Computed values

PET-OMat-S (machine-learned potential) gives monoclinic hafnium oxide [P2₁/c, No. 14] an energy relative to the Pca21 structure of -28.53 meV/atom.